α-cristobalite SiO2(101) with 4.9 single silanols per nm², O atom (bonded to W; one of 2 alike) of intact adsorbed WO2Cl2, coverage 0.61 per nm² by r2SCAN ΔSCF on r2SCAN+rVV10 geometries (remark: its lab check passed, but had no case like this) → O 1s core ionization energy (relative to the vacuum level of the surface with no adsorbate, calibrated using one experimental peak) 537.29 eV, O 1s CLS relative to the substrate component -0.68 eV, ΔBE_initial(O 1s) vs. substrate peak 0.60 eV, screening component of the substrate-referenced oxygen 1s binding-energy shift -1.28 eV
gaseous Cr(CO)6, name: hexacarbonylchromium by binary-encounter-Bethe (BEB) theory on G0W0 levels//ωB97X-D3(BJ) (remark: not checked against measurements) → total electron-impact ionization cross section at 10 eV 0.485 Å², total electron-impact ionization cross section at 12 eV 1.05 Å², total electron-impact ionization cross section at 15 eV 1.90 Å², total electron-impact ionization cross section at 20 eV 5.43 Å², total electron-impact ionization cross section at 30 eV 12.2 Å², total electron-impact ionization cross section at 50 eV 18.8 Å²
the reactant complex of the gas-phase insertion MoHCp(CO)3 + SiCl2 → Mo(SiHCl2)Cp(CO)3, singlet by PBE0-D3(BJ)//ωB97X-D3(BJ) (remark: not checked against measurements) → H − H(separated reactants) at 298 K -49.6 kJ mol⁻¹
amorphous ternary oxide containing gallium and zinc in a mole ratio of 1 to 2, Zn atom (bonded to 4 O; 3.27 Å from the defect) at an O vacancy with one H 3.9 Å away (charge -1; as H on metal; the missing O was bonded to 4 Zn; the metals nearest to the vacant site are Zn at 1.6 Å, Zn at 1.8 Å, Zn at 1.9 Å, Zn at 2.1 Å and Zn at 2.9 Å) by r2SCAN (remark: such values missed their lab check; a learned potential made the glass; it may ionize in a larger cell; metals trap two of the electrons, and in HSE06 such forms are almost never as stable as charge +1) → ⁶⁷Zn NQCC (C_Q) -8.0 MHz, EFG asymmetry parameter η 0.67
fluorinated monoclinic ZrO2(-111), with 18.0 F per nm², band of the Zr-F stretch of F bonded to two Zr (mixed with the antisymmetric Zr-F stretch of F bonded to three Zr; the higher in wavenumber of 2 such; 8 modes per cell), 1.3 nm² cell by PBEsol (remark: such values missed their lab check in r2SCAN+rVV10; less sure, as it couples to atoms that were held) → intensity-weighted band center in the harmonic approximation 527 cm^-1
HI adsorbed on the Ru(0001) surface precovered with 11.8 × 10^14 F atoms/cm², 1.02 nm² cell by r2SCAN+rVV10//rev-vdW-DF2 (remark: the same calculation in rev-vdW-DF2 missed its lab check on clean surfaces) → chemisorption or physisorption energy (negative if bound) -0.71 eV
amorphous oxide with a metal composition of In:Ga:Zn = 5:1:3, In atom (bonded to 6 O at 2.10 to 2.48 Å), defect-free, quenched sample 6 by r2SCAN with semicore states (remark: such values missed their lab check, which had only other elements; a learned potential made the glass) → ¹¹⁵In NQCC (C_Q) -139 MHz
AlN(11-20) (clean surface), reaction GeH4(g) → GeH3* + H* (dissociative adsorption; GeH3 goes to the N atom and H to the Al atom) at two bonded surface atoms (bare Al and bare N), 1.07 nm² cell by r2SCAN+rVV10 → saddle-point distance R(Ge···N) of the bond formed in the reaction 2.21 Å, saddle-point distance R(H···Al) of the bond formed in the reaction 1.93 Å, saddle-point distance R(Ge···H) of the bond broken in the reaction 1.66 Å
Si(110) surface with all other sites capped by H, band of the Si-C stretch of CH3 bonded to Si (one mode per cell) at the reacting site after the step Ga(CH3)3(g) → Ga(CH3)2* + CH3* (at two bonded surface atoms (bare Si and bare Si)), 1.3 nm² cell by r2SCAN+rVV10 (remark: the product may have lower forms) → ν̃_harm 679 cm^-1, ω_harm (D in place of H) 632 cm^-1
Cl on O's site in amorphous InGaZnO4 of low density (4.75 g/cm³) by HISS (remark: a learned potential made the glass; not checked against measurements; the sites that gave a value needn't be typical) → standard deviation over sites of the Fermi level, counted upwards from the conduction band minimum, at which the ion takes two electrons and parts into a neutral O vacancy and a distant ion (charge +1) 0.19 eV
initially bare Au(100), after adsorbing 5.9 H per nm², 1.34 nm² cell by r2SCAN+rVV10 → mean net atomic charge (Bader) of added H with 2 Au neighbours -0.07 e, ⟨d(H–Au)⟩ for added H bonded to 2 Au 1.764 Å
amorphous In-Zn oxide (In:Zn = 1:3), Zn atom (bonded to 4 O; 2.81 Å from the defect) at an O vacancy holding two H (charge 0; as two H on metals; the missing O was bonded to 3 In and 1 Zn; nearest metals In at 1.7 Å, Zn at 2.3 Å, In at 2.4 Å, In at 2.7 Å and In at 3.6 Å) by HSE06 on r2SCAN geometries (remark: such values missed their lab check; a learned potential made the glass) → ⁶⁷Zn NQCC (C_Q) 32.6 MHz
4H-SiC, gallium at the silicon position neighboring antisite silicon on the carbon sublattice, 4H polytype, charge 0, spin 1/2, on the hexagonal site of Si and the quasi-cubic site of C, about Cs symmetry, nucleus: Si with 3 Si at 2.15 to 2.16 Å and 1 Ga at 2.29 Å, part of the defect and with the most spin by PBEsol on HSE06 geometries (remark: a mean over unlike nuclei or directions; the isotropic part lacks core polarization) → Si-29 contact hyperfine constant -42.2 MHz, anisotropic HF interaction constant b for ²⁹Si (defined by A∥ = a + 2b) -47.6 MHz
thermal ALD of W on W(110) from WCl6, then SiH(CH3)3, doses: 10 Pa for 2 s then 100 Pa for 10 s, with 5 s purges by a mean-field microkinetic model on rev-vdW-DF2 (worse than guessing on published processes) (remark: this model missed its lab check; saturation is unsure, as dense layers rebuild the surface; no growth of W, with solid C favoured; that may be false, as this functional puts deposition too far uphill) → net W GPC at 100 °C 0.00 atoms/nm², net W GPC at 200 °C 0.00 atoms/nm², net W GPC at 300 °C 0.00 atoms/nm², net W GPC at 400 °C 0.00 atoms/nm²
PbZr0.5Ti0.5O3(001) slab in the tetragonal P4mm phase between two O-terminated IrO2(101) contacts held at equal potential, 11 cation planes thick, ending in PbO, ordered alloy, rutile IrO2 strained to fit the film, single domain by LDA on r2SCAN+rVV10 geometries (remark: the same calculation in HSE06 missed its lab check; the electrode is strained by up to 5.9%; an interface reacted) → n-type Schottky barrier with polarisation pointing away from the interface 1.39 eV, electron Schottky barrier height with polarization pointing toward the interface 0.97 eV, φBp at the interface where P points from the electrode into the film 0.95 eV, p-type Schottky barrier with polarisation pointing towards the interface 1.37 eV
gaseous VCl3(NCO), name: trichloro(isocyanato)vanadium by ωB97M-V//ωB97X-D3(BJ) (remark: not checked against measurements; unsure, as CCSD(T) disagrees) → ionization energy without geometry relaxation 9.59 eV, AIE 9.26 eV
hydroxylated m-HfO2(-111) (2.3 terminal OH and 2.3 μ-OH per nm²), band of the rock of CH3 bonded to Si (the higher in wavenumber of 2 such; 3 modes per cell) at the reacting site after the step O-H* + SiMe3(NMe2) → O-SiMe3* + HNMe2, 1.3 nm² cell by r2SCAN+rVV10 (remark: the product may have lower forms) → contrib. of named motion to band 69 %
perovskite SrZrO3 with 1 Sr substituting for Zr and 1 O vacancy per 8 formula units, lowest arrangement found, stress-free, space group P1, pseudocubic axes a ≤ b ≤ c, single domain at 0 K and fixed strain by PBEsol (remark: the same calculation in r2SCAN+rVV10 missed its lab check; the cell is polar, so this may be a frozen ferroelectric's response) → lowest principal static dielectric constant 31.7, median eigenvalue of the static permittivity tensor εs 32.7, largest principal component of the total (electronic + ionic) static dielectric tensor 38.6
bixbyite In2O3, molybdenum at the indium position neighboring an indium vacancy, on the In site with 6 O neighbours at a mean 2.19 Å and the In site with 6 O neighbours at a mean 2.19 Å, net spin 1 μB at charge +3 and 0 μB at charge +2 by DD-r2SCAN (remark: one charge is never the lowest (negative U); such barriers missed their lab check, and real ones can be far lower) → non-radiative electron-capture barrier by Marcus theory, starting from charge state +3 0.00 eV
[Au(SO4)2(H2O)2]⁻ anion in water, square planar, singlet, ligand bound by 2 sulfuryl O; ligand, in any protonation state: sulfate by B3LYP-D4/C-PCM with no outer waters → O–H distance for the bond involving the most positive hydrogen atom 0.977 Å, zero-point energy 225.3 kJ mol⁻¹, number of atoms coordinated to Au 4
CoSi2 (Fm-3m), interstitial Nb by r2SCAN (remark: not checked against measurements) → E_sol(Nb) vs. bulk Nb 0.21 eV
fully NH-covered TiN(111), with NH on the N sites that continue the bulk lattice, Ti atom (in C6H18N3Ti; bonded to 3 N, and to 3 N of the surface) of the adsorbed product of the step N-Ti(NEtMe)3* + NH3 → N-Ti(NH2)(NEtMe)2* + HNEtMe (earlier: Ti(NEtMe)4 binds at N-H and loses NEtMe as HNEtMe), coverage 1.08 per nm² by r2SCAN on r2SCAN+rVV10 geometries (remark: an idealized termination; the product may have lower forms) → ground-state Bader charge of Ti 2.10 e, Ti Bader charge (core-hole state, incl. hole charge) 1.75 e, gain in QTAIM electron population of the adsorbate due to the core hole (exaggerates the charge transfer) 1.06
product adduct Ir(N(CH3)2)(CO)3···Al(N(CH3)2)2Cl of the gas-phase ligand exchange between IrCl(CO)3 and Al(N(CH3)2)3, singlet by ωB97X-D3(BJ) → d(Ir–Cl) for the bond broken by the reaction 4.67 Å, Ir-Cl Mayer bond order (bond broken by the reaction) 0.00, d(Al–N) for the bond broken by the reaction 1.92 Å, Al-N Mayer bond order (bond broken by the reaction) 0.73, Ir–N distance (bond formed in the reaction) 2.16 Å, Mayer bond order (MBO) of the Ir–N bond created during the reaction 0.40
amorphous In-Zn oxide (In:Zn = 5:1), O atom (neighbours In at 2.10 Å (which has 5 O), In at 2.11 Å (6 O), In at 2.14 Å (5 O), In at 2.34 Å (6 O); 2.11 Å from the defect) at an O vacancy (charge +2; the missing O was bonded to 4 In; nearest metals In at 2.1 Å, In at 2.4 Å, In at 2.6 Å, In at 3.1 Å and In at 3.1 Å), 1 eV broadening, energy scale calibrated to ZnO's measured peak by r2SCAN with half a core hole (remark: such values missed their lab check; a learned potential made the glass) → photon energy at which the O K-edge absorption cross section first reaches 0.25 Mb 531.62 eV, intensity-weighted mean energy of the O K-edge absorption (528–548 eV) 538.57 eV, O K-edge XANES peak energy (peak 1 of 4) 533.9 eV, photon energy of O K-edge absorption peak 2 of 4 539.3 eV, E_peak (O K-edge absorption, peak 3 of 4) 542.5 eV, photon energy of the 4th of 4 absorption maxima at the oxygen K edge 544.1 eV